Computed values

| Compound | Symmetry | System | Functional | Substitutional energy [eV] |
|---|---|---|---|---|
| ZrTe$_2$ | #186 | arsenic at the tellurium position (site 2 of 2), substituted fraction x = 1/16 | rev-vdW-DF2 | 0.77 |